| formula | case | method | remark | result |
|---|---|---|---|---|
| Ir atom inserted into amorphous In2O3 | charge state q = -1, electron chemical potential at midgap, average over the cells' most stable sites | r²SCAN | not checked against measurements; a learned potential made the glass | E_sol vs. bulk Ir 2.44 eV; E_sol (ref. free Ir atom) -4.66 eV |
| uncovered (0001) face of cobalt | surface Co atom (bonded to 9 Co, and to Ga of the adsorbate; level with the adsorbate-free surface's top heavy atom; one of 3 alike) beside the adsorbed product of the step GaMe3 → GaMe2* + Me*, coverage 1.19 × 10¹⁴ cm⁻² | RPBE ΔSCF on r²SCAN+rVV10 geometries | its lab check passed, but had no case like this; the product may have lower forms; about the mean of a spin-split line | ΔBE(Co 2p3/2) vs. the substrate peak -0.10 eV |